First-principles data

Compound, Space group, System, Functional, Remark, Result
Ir5Pd, Cmmm, -, SevenNet-l3i5 (machine-learned potential), -, shear modulus (Hill average) 101.6 GPa; Young's modulus (Hill average) 275.0 GPa; Poisson's ratio (Hill average) 0.353; longitudinal speed of sound in a polycrystal 4.722 km/s; transverse speed of sound in a polycrystal 2.247 km/s; elastic Debye temperature 307.3 K
FeCo9Ni2, P3m1, -, EAM (force field), -, shear modulus (Hill average) 63.75 GPa; Young's modulus (Hill average) 170.7 GPa; elastic constant C11 261.2 GPa; elastic constant C12 155.5 GPa; elastic constant C13 107.2 GPa; elastic constant C33 328.6 GPa
Lu5BiSe4, Immm, at the lattice parameters of Sc5BiSe4, PET-OMat-S (machine-learned potential), -, shear modulus (Hill average) 35.03 GPa; Young's modulus (Hill average) 94.69 GPa; Poisson's ratio (Hill average) 0.352; longitudinal speed of sound in a polycrystal 3.805 km/s; transverse speed of sound in a polycrystal 1.820 km/s; elastic Debye temperature 217.5 K
ordered PbSe0.5S1.5, Pma2, -, PET-MAD-S 1.6 (machine-learned potential), -, shear modulus (Hill average) 23.81 GPa; Young's modulus (Hill average) 61.69 GPa; highest zone-centre vibration of the computed cell 453.4 cm⁻¹; energy relative to the Fmm2 order -0.910 meV/atom; Poisson's ratio (Hill average) 0.295; longitudinal speed of sound in a polycrystal 3.532 km/s
WCu4, R-3m, at the lattice parameters of WPd4, EAM (force field), -, shear modulus (Hill average) 17.61 GPa; Young's modulus (Hill average) 48.76 GPa; elastic constant C11 134.4 GPa; elastic constant C12 77.64 GPa; elastic constant C13 39.46 GPa; elastic constant C33 85.38 GPa
Sn3ZrO, Pm-3m, -, MACE-MPA-0 (machine-learned potential), -, shear modulus (Hill average) 38.70 GPa; Young's modulus (Hill average) 106.2 GPa; elastic constant C11 192.1 GPa; elastic constant C12 111.9 GPa; elastic constant C44 37.80 GPa; Poisson's ratio (Hill average) 0.372
LaIn2BiTe4, P2/m, -, r²SCAN, -, shear modulus (Hill average) 16.99 GPa; Young's modulus (Hill average) 42.63 GPa; Poisson's ratio (Hill average) 0.254; longitudinal speed of sound in a polycrystal 2.863 km/s; transverse speed of sound in a polycrystal 1.643 km/s; elastic Debye temperature 164.8 K
CeLi2In, P4/mmm, -, PET-OMat-S (machine-learned potential), doubtful: it relaxed to a cell whose proportions differ from the given one's by over 8%, shear modulus (Hill average) 23.13 GPa; Young's modulus (Hill average) 52.47 GPa; elastic constant C11 54.46 GPa; elastic constant C12 7.15 GPa; elastic constant C13 14.47 GPa; elastic constant C33 35.80 GPa
KVSe2O8, C2/m, -, SevenNet-l3i5 (machine-learned potential), -, shear modulus (Hill average) 16.20 GPa; Young's modulus (Hill average) 40.75 GPa; Poisson's ratio (Hill average) 0.257; longitudinal speed of sound in a polycrystal 3.913 km/s; transverse speed of sound in a polycrystal 2.236 km/s; elastic Debye temperature 293.3 K
CsNaCd2P2, P4mm, -, GGA-PBEsol, -, shear modulus (Hill average) 12.16 GPa; Young's modulus (Hill average) 31.49 GPa; elastic constant C11 72.14 GPa; elastic constant C12 9.86 GPa; elastic constant C13 13.01 GPa
LaNiO6I, P312, -, CHGNet 0.3.0 (machine-learned potential), -, shear modulus (Hill average) 29.77 GPa; Young's modulus (Hill average) 81.89 GPa; elastic constant C11 166.0 GPa; elastic constant C12 103.0 GPa; elastic constant C13 81.92 GPa; elastic constant C33 134.0 GPa
Pd8Cu, I4/mmm, -, MACE-MPA-0 (machine-learned potential), -, shear modulus (Hill average) 48.46 GPa; Young's modulus (Hill average) 130.7 GPa; elastic constant C11 231.4 GPa; elastic constant C12 74.45 GPa; elastic constant C13 127.1 GPa; elastic constant C33 173.4 GPa